At the rev-vdW-DF2 on r2SCAN+rVV10 geometries level, one He atom in organosilicate glass (SiCOH) with two methyl groups to three Si (modelled as Si27C18O45H54) (remark: not checked against measurements; the glass is a bond-switching model; in some cells the gas only turns or shifts at the saddle, or a lower path may be missing, or what the saddle joins is unconfirmed, or the barrier is only a lower bound for its path) shows a median activation energy of permeability for 5 model cells (peak of the lowest-barrier path across the glass, gas-phase reference) of 0.11 eV and an overall diffusion barrier along the optimal minimum-energy path (MEP) through the glass, referenced to the lowest-energy site (5-cell median) of 0.16 eV.